First-principles data

Task: estimate the revPBE result for a (100) film of SiO2 (roughly 10 Å in thickness, outermost O sites occupied by Se).
Answer: mean density of states in a window of roughly ±0.2 eV centred on E_F 0.067 states/eV per atom

Task: estimate the DFT-PBEsol result for the (111) facet of Cu (16.5 Å thin film).
Answer: mean density of states in a window of roughly ±0.2 eV centred on E_F 0.310 states/eV per atom

Q: What does DFT-PBE give for the (11-20) facet of AlNbN2 [#166] (4.3 Å thin film)?
A: The mean density of states in a window of roughly ±0.2 eV centred on E_F is 0.322 states/eV per atom.

Task: estimate the DFT (LDA) result for the (110) facet of fluorite-type LaH2 (9.9 Å thin film).
Answer: mean density of states in a window of roughly ±0.2 eV centred on E_F 0.330 states/eV per atom

Task: estimate the DFT-PBEsol result for the (11-20) facet of HfTiC [#160] (7.9 Å thin film).
Answer: mean density of states in a window of roughly ±0.2 eV centred on E_F 0.887 states/eV per atom

Task: estimate the DFT-PBE result for the (110) surface of Fe2Ni [I4/mmm] (3.5 Å film).
Answer: mean density of states in a window of roughly ±0.2 eV centred on E_F 1.135 states/eV per atom, near-E_F spin polarization -67.12 % and largest atomic spin magnetic moment 2.834 μ_B

Q: What does DFT-PBE give for the (001) facet of MnVO4 [#14] (9.8 Å thin film)?
A: The mean density of states in a window of roughly ±0.2 eV centred on E_F is 0.295 states/eV per atom, the near-E_F spin polarization is 83.63 % and the largest atomic spin magnetic moment is 3.548 μ_B.

Task: estimate the DFT-PBE result for the (110) facet of TaRu2Al [#123] (4.4 Å thin film).
Answer: mean density of states in a window of roughly ±0.2 eV centred on E_F 1.021 states/eV per atom